Calculated properties

formula	space group	system	functional	remark	ΔE relative to the Pmm2 ordered structure (60% unlike pairs) [meV atom⁻¹]
InGaAlN3	Pmm2	Pmm2 order with 20% unlike pairs	mBEEF	doubtful: it includes the strain energy of another functional's geometry	3.973